According to scalar-relativistic Hartree-Fock, the manganese–arsenic neutral-atom pair in isolation (lowest electronic state found, spin-unrestricted) (remark: unlike r2SCAN's) has a number of spin-up minus spin-down electrons with the atoms 1.5 Å apart of 6.
At the rev-vdW-DF2 level, CH3C(O)CHC(CH2)O adsorbed on the Al-terminated θ-CuAl2(001) surface shows a q_Bader(ads) of -3.21 e, a ΔWF on adsorption, 1.46 nm² per adsorbate of -0.16 eV and a highest harmonic wavenumber of the adsorbate of 3071 cm^-1.
At the rev-vdW-DF2 level, the elementary step CH2C(N)CHO* + O* → CH2C(N)CO* + OH* on Cu(111) (remark: this method missed its lab check) shows an activation barrier from reactants adsorbed at infinite separation of 1.34 eV.
According to HSE06 ΔSCF on r2SCAN+rVV10 geometries, an O atom (in HO2; bonded to H and O, and to Zr of the surface) of reacted H2O2 (split into HO2 (on Zr) and H (on O)) on bare monoclinic ZrO2(-111) (coverage 0.75 per nm²) (remark: not checked against measurements; other products may be lower; less sure, as electrons probably drifted into a level that the hole pulls down) has a ΔBE(O 1s) vs. O bonded to H and O in H2O2(g) of -2.27 eV.
According to HSE06+rVV10 on r2SCAN+rVV10 geometries, one Sn atom on free-standing monolayer h-BN with a single B vacancy (where it lands, in a periodic sheet of 71 atoms) has an energy of the highest occupied state referenced to the atom-side vacuum level of -6.26 eV and an E_LUMO − E_vac (atom side) of -4.46 eV.
At the PBEsol on r2SCAN+rVV10 geometries level, an unsupported 5-cation-layer Hf0.5Zr0.5O2 (101) slab cleaved from the tetragonal P42/nmc phase (indexed on a 3.6 × 3.6 × 5.2 Å cell, Hf and Zr in alternate planes, with 4 HF taken up on each face per 45 Å² cell) (remark: not checked against measurements; it may have no barrier to the lower form; sensitive to the arrangement of H; only metastable) shows a size of the vacuum-level shift from one face to the other of 0.03 eV.
At the r²SCAN level, iridium substituting for aluminum in scandium trialuminide (space group Pm-3m) shows a defect relaxation volume (216-site supercell) of -3.9 Å^3, a minimum interatomic distance between the defect atom and Al of 2.76 Å and a Bader net charge of the iridium atom forming the defect of -3.50 e.
At the r²SCAN level, a Ga atom (bonded to 5 O at 1.84 to 2.21 Å) in amorphous phase of In-Ga-Zn-O with 2:1:1 cation stoichiometry (defect-free, quenched sample 3) (remark: such values missed their lab check; a learned potential made the glass) shows a ⁷¹Ga quadrupole coupling constant (C_Q) of -18.6 MHz and a quadrupolar asymmetry of 0.78.
According to GGA-PBEsol, hydrogen at the coincidence-lattice interface between Ru(0001) and the Ta-terminated (0001) face of WC-type TaN (one solute atom per 1.01 nm², matched at 16:13 surface cells, rotated by 13.9°, TaN strained by 2.2% and 2.2%) (remark: the same calculation in r2SCAN missed its lab check; an idealized interface, with no sites tried inside the TaN; the conductor would break within itself first) has a Rice-Wang change in work of separation per solute atom, solute on the Ru fracture surface (negative if embrittling) of -0.49 eV.
At the LAK on r2SCAN geometries level, an O atom (bonded to 2 In and 2 Zn; 2.71 Å from the defect) at an O vacancy holding one H (charge +1; as H on metal; the missing O was bonded to 3 In and 1 Zn; nearest metals In at 1.8 Å, In at 2.5 Å, In at 2.8 Å, In at 2.9 Å and Zn at 3.0 Å) in amorphous InGaZnO4 of low density (5.53 g/cm³) (remark: such values missed their lab check; a learned potential made the glass) shows a ¹⁷O quadrupole coupling C_Q (eQV_zz/h) of -1.35 MHz.
At the RPBE//r2SCAN+rVV10 level, the etch step (*O)2Si(OH)2 + HF(g) + H2O(g) → (*O)2SiF(OH) + H2O(g) + H2O(g) (HF replacing OH, with H2O as the proton's relay) on α-quartz SiO2(0001) with 9.7 geminal silanols per nm² (1.44 nm² cell) (remark: r2SCAN+rVV10 missed its lab check on barriers) shows an activation barrier relative to the adsorbed state of 1.14 eV, an E_TS − E_separated reactants of 0.56 eV, a reverse activation barrier relative to the adsorbed products of 1.16 eV and a maximum energy climb along the path through desorption, from any state to a later one of 1.14 eV.
At the r2SCAN+rVV10 level, HBr adsorbed on bare anatase TiO2(101) (coverage 0.86 per nm², intact) (remark: not checked against measurements; at best metastable, as a reacted form is lower in r2SCAN+rVV10) shows an adsorption energy, defined as E(adsorbate/surface) − E(surface) − E(free adsorbate) of -0.44 eV.
According to r2SCAN-D4//ωB97X-D3(BJ), electron-impact ion-pair formation from gas-phase TeO2Br2 giving rearranged TeO2Br⁺ and Br⁻ (remark: not checked against measurements) has a thermodynamic energy threshold E_thr at 0 K of 7.93 eV.
At the r²SCAN level, ruthenium monosilicide (space group Pm-3m) (in tension along [100], other stresses relaxed) (remark: past the first instability in r2SCAN) shows a transverse strain ε_⊥ orthogonal to [010] and the load under an applied tensile strain of 8.8% of -2.0 %, a transverse strain ε_⊥ orthogonal to [010] and the load under an applied tensile strain of 10% of -2.3 %, a transverse strain ε_⊥ orthogonal to [010] and the load under an applied tensile strain of 10.9% of -2.7 %, a transverse strain ε_⊥ orthogonal to [010] and the load under an applied tensile strain of 12.5% of -3.2 % and a transverse strain ε_⊥ orthogonal to [010] and the load under an applied tensile strain of 15% of -4.2 %.
According to rev-vdW-DF2, adsorbed SiH3(NiPr2) on the NH-terminated TiN(111) surface, with NH groups occupying all of the next N positions (coverage 1.08 per nm², intact) (remark: not checked against measurements; an idealized termination) has an adsorption energy, defined as E(adsorbate/surface) − E(surface) − E(free adsorbate) of -0.55 eV.
At the LAK on r2SCAN geometries level, a Zn atom (neighbours O at 1.90, 2.01, 2.02 and 2.05 Å; nearest metal In at 2.97 Å; 4.91 Å from the defect) at an O vacancy (charge +1; the missing O was bonded to 1 In and 3 Zn; nearest metals In at 1.7 Å, Zn at 2.2 Å, Zn at 2.4 Å, Zn at 2.9 Å and Zn at 3.3 Å) in amorphous InZnO_x (In/Zn = 1/1) (remark: a learned potential made the glass; it may ionize in a larger cell; this form is never the stable one in HSE06) shows an atomic s spin population ρ_s in the PAW sphere of 0.002 electrons, a spin-up minus spin-down p occupancy of the atom's PAW sphere of 0.002 electrons and a l = 2 spin population in the atom's PAW augmentation sphere of 0.002 electrons.
According to HSE06 on r2SCAN geometries, an O atom (bonded to 3 Ga; 2.60 Å from the defect) at an O vacancy holding two H (charge 0; as two H on metals; the missing O was bonded to 3 Ga; nearest metals Ga at 1.8 Å, Ga at 1.8 Å, Ga at 2.5 Å, Ga at 3.1 Å and Ga at 3.5 Å) in Ga2O3 with an amorphous structure (remark: such values missed their lab check; a learned potential made the glass) has a ¹⁷O quadrupole coupling C_Q (eQV_zz/h) of 6.60 MHz.
According to HSE, N on O's site in amorphous Ga-Zn oxide (Ga:Zn = 5:1) (at an O site originally bonded to Ga at 1.84 Å, Ga at 1.92 Å, Ga at 1.96 Å) (remark: a learned potential made the glass; not checked against measurements, and a related check on crystals missed; the RPA puts such levels lower in energy; one site in one model) has a (+/-) transition level below the conduction band of 1.60 eV.
According to B2GP-PLYP-D3(BJ)//ωB97X-D3(BJ), the reaction SiHCl2I(g) + e⁻ → SiHClI⁺(g) + Cl⁻(g) + e⁻ (remark: not checked against measurements) has a thermodynamic energy threshold E_thr at 0 K of 8.53 eV.
According to optB88-vdW//rev-vdW-DF2, Al(CH2CHCH2)(N(CH3)2)* on mixed Al/Rh-terminated RhAl(110) (remark: the same calculation in rev-vdW-DF2 missed its lab check) has an energy of formation from Al(s), CH4(g), NH3(g) and H2(g) of 2.08 eV.
According to PBEsol on r2SCAN geometries, zinc impurity atoms dissolved in nickel monosilicide (space group Pnma) (rich limits set by the pure elements or spontaneous vacancies, ignoring other compounds) (remark: the same calculation in r2SCAN missed its lab check) has an equilibrium activation energy Q for diffusion via Si vacancies in the Ni-rich limit, measured from its lowest-energy site of 2.33 eV and a Si-rich equilibrium activation enthalpy of diffusion via V_Si, with its most stable site as the zero of energy of 3.51 eV.
According to r2SCAN+rVV10//rev-vdW-DF2, *CHCHO → *C2H2 + *O over Ru(10-11) (remark: not checked against measurements) has an energy change of the surface reaction, each species adsorbed on its own of -1.09 eV.
According to RPBE, body-centered cubic magnesium (remark: not checked against measurements; the phonons aren't converged; the lattice has imaginary phonons at 295 K in one or more functionals) has a ρλ at constant λ of 8.60 ×10⁻¹⁶ Ω m².
At the HSE06 on r2SCAN geometries level, a Ga atom (bonded to 6 O; 3.60 Å from the defect) at interstitial H (charge +1; as a hydroxyl; nearest metals Ga at 2.4 Å, In at 2.5 Å, Ga at 2.6 Å, In at 2.7 Å and Ga at 2.8 Å) in amorphous In-Ga oxide (In:Ga = 1:2) (remark: such values missed their lab check; a learned potential made the glass) shows a ⁷¹Ga quadrupole coupling constant (C_Q) of -26.6 MHz.
At the r²SCAN level, ruthenium substituting for iridium in iridium oxide (space group P4_2/mnm) shows a Bader charge on Ru of 1.82 e, an atomic magnetic moment of ruthenium of 0.5 μ_B, a trace of the relaxation volume tensor of -0.6 Å^3 and a minimum Ru-O distance of 1.95 Å.
According to HSE06 (partly with r2SCAN force constants) + T-matrix and Boltzmann transport, molybdenum substituting for silicon in 4H-silicon carbide (4H polytype, quasi-cubic (k) Si site, neutral, 2 unpaired electrons, 1e20 defects/cm³) (remark: the same calculation in r2SCAN missed its lab check; leaves out scattering by the defect's spin or reorientation; from a small supercell, whose images affect the defect strongly) has a lattice thermal conductivity perpendicular to the c axis at room temperature of 186 W/(m K) and a κ_ph(300 K) along c of 159 W/(m K).
At the r²SCAN level, an In atom (neighbours O at 2.08, 2.11, 2.12, 2.19 and 2.19 Å; nearest metal Ga at 2.97 Å; 2.96 Å from the defect) at an O vacancy (charge +1; the missing O was bonded to 1 In and 2 Ga; nearest metals Ga at 1.8 Å, In at 1.9 Å, Ga at 2.9 Å, In at 3.0 Å and Zn at 3.3 Å) in amorphous phase of In-Ga-Zn-O with 4:2:3 cation stoichiometry (remark: not checked against measurements; a learned potential made the glass; this method's Ga and In couplings were 30 to 70% too small in two measured radicals; the isotropic part lacks core polarization; this form is never the stable one in HSE06) shows an isotropic hyperfine parameter a for In-115 of -45.4 MHz, a smallest-magnitude principal value of the ¹¹⁵In hyperfine tensor of -44.5 MHz, an intermediate-magnitude principal value of the ¹¹⁵In hyperfine tensor of -44.8 MHz and a largest-magnitude principal value of the ¹¹⁵In hyperfine tensor of -46.9 MHz.
At the PBEsol on r2SCAN+rVV10 geometries level, a free-standing HfO2 slab (parent phase: monoclinic P21/c, orientation: (-111), cation layers: 6) (bare, doped with 2 In for Hf and 1 O vacancy per 44 Å² cell, dopants in the second cation layer) (remark: not checked against measurements) shows a solution energy (taking up bixbyite In2O3 and giving off monoclinic HfO2) of 0.967 eV per In and a change in the vacuum level difference across the slab relative to the undoped slab (surface closer to the dopants minus surface farther away) of 0.07 eV.
At the harmonic transition-state theory on rev-vdW-DF2 level, the reaction SiCl3* → SiCl2* + Cl* on Si-terminated Mo3Si(110) (remark: this method missed its lab check on barriers) shows a log10 of the forward rate constant in s⁻¹ at 200 °C of 9.5, a log10 of the forward rate constant in s⁻¹ at 300 °C of 10.1, a log10 of the forward rate constant in s⁻¹ at 400 °C of 10.6 and a log₁₀(k_−1/s⁻¹), reverse step, per site with θ = 1 for each reacting adsorbate, T = 300 °C of 10.7.
At the detailed balance with unit sticking on optB88-vdW//rev-vdW-DF2 level, adsorbed H2 on the Ni-terminated (100) surface of δ-Ni2Si (axis convention b < a < c) (remark: the same calculation in rev-vdW-DF2 missed its lab check on binding energies) shows a desorption rate constant at 200 °C, log10(k/s⁻¹) of 9.7, a desorption rate constant at 300 °C, log10(k/s⁻¹) of 10.5 and a desorption rate constant at 400 °C, log10(k/s⁻¹) of 11.1.
According to ωB97M-V//ωB97X-D3(BJ), the gas-phase dissociative electron attachment e⁻ + GeCl3(NEtMe) → GeCl3 + NEtMe⁻ (remark: not checked against measurements) has a thermodynamic energy threshold E_thr at 0 K of 2.47 eV.
According to rev-vdW-DF2, I adatom on Si-terminated TaSi2(10-12) (remark: the surface itself rearranges) has an adsorption zero-point energy difference, adsorbed minus free state of 0.02 eV, a q_Bader(ads) of -0.39 e, a ΔWF on adsorption, 1.53 nm² per adsorbate of -0.18 eV and a highest harmonic wavenumber of the adsorbate of 114 cm^-1.